Computed values

PBEsol gives Be12Ta (I4/mmm) an a of 7.275 angstrom, a cell length c of 4.195 angstrom, a ρ of 4.324 g/cm^3 and an average nearest-neighbor distance of 2.156 angstrom. As measured, it has a = 7.334, c = 4.267 Å (ThMn12 type) and a density of 4.18 g/cm³ (tetragonal, theoretical density).